Crystal, Space group, System, Functional, Result
LuPdB, "P63/mmc, no. 194", -, r²SCAN, net magnetization 0.08 Bohr magnetons per atom
Au2InAl2, "P-3m1, no. 164", -, r²SCAN, volumetric mass density 9.49 g/cm3; E_compound − E_competing phases 96 meV atom⁻¹; atomization energy per atom 3.59 eV atom⁻¹; density of states at the Fermi level 0.30 per eV per atom
Co2NbIn, Fm-3m, -, r²SCAN, volume 14.5 Å3/atom
GdRe2SiC, "Cmcm, no. 63", -, r²SCAN, net magnetization 0.00 Bohr magnetons per atom
Rb3GdF6, "I4/m, no. 87", temperature: 1200, "PET-OMat, by heating in classical dynamics", "first structural phase transition temperature (change in average-structure symmetry, MD with a universal MLIP) 338 K"
thorium selenite, "C2/c, no. 15", -, r²SCAN+rVV10, net magnetization 0.00 Bohr magnetons per atom
Ca2PN3, "Cmc21, no. 36", -, PBE, E_f -1.02 eV atom⁻¹
TbAgTe2, "P-421m, no. 113", -, r²SCAN+rVV10, volume 29.4 Å3/atom